With r²SCAN, we obtain for NaAgGa2Te4 (space group I-4) a Debye temperature derived from elastic moduli of 147.2 K. With HSE06, we obtain for Nb4Co4Si3Ge (space group P-43m) a Debye temperature derived from elastic moduli of 556.0 K. With PET-OMAD-S (machine-learned potential), we obtain for Ga5Sb3Se3 (space group Pmm2) a Debye temperature derived from elastic moduli of 204.0 K. Calculations on FrLuSe2 (space group R-3m) with PBEsol yield a Debye temperature derived from elastic moduli of 191.0 K. Calculations on RbSbTe2 (space group R3m) with PBEsol yield a Debye temperature derived from elastic moduli of 168.1 K. With r²SCAN, we obtain for CuAlSeTe (space group Cc) a Debye temperature derived from elastic moduli of 275.6 K. Calculations on LuWN3 (space group C2/c) with SevenNet-l3i5 (machine-learned potential) yield a Debye temperature derived from elastic moduli of 286.4 K. Calculations on Sc2IrCoGa4 (space group Amm2) with PBEsol yield a Debye temperature derived from elastic moduli of 306.1 K. With PBEsol, we obtain for Ti2WNi (space group P4/mmm) a Debye temperature derived from elastic moduli of 348.0 K. Calculations on Sn6Te2Se3 (space group C2) with PET-OMAD-S (machine-learned potential) yield a Debye temperature derived from elastic moduli of 163.4 K. With PBEsol, we obtain for CaGa2SiN4 (space group I-42m) a Debye temperature derived from elastic moduli of 564.2 K. Calculations on Fe2Pd6CuAg (space group Cm) with EAM (force field) yield a Debye temperature derived from elastic moduli of 286.8 K. With SevenNet-l3i5 (machine-learned potential), we obtain for LaScPd5PtSi (space group Cm) a Debye temperature derived from elastic moduli of 213.4 K. With r²SCAN, we obtain for YbPt3 (space group Pm-3m) (remark: doubtful) a Debye temperature derived from elastic moduli of 249.8 K. With PET-MAD-S 1.6+D3(BJ) (machine-learned potential), we obtain for CdZnSiGeAs4 (space group I-4) a Debye temperature derived from elastic moduli of 302.9 K. With PBEsol, we obtain for Ti8C3N2 (space group C2/m) a Debye temperature derived from elastic moduli of 718.3 K.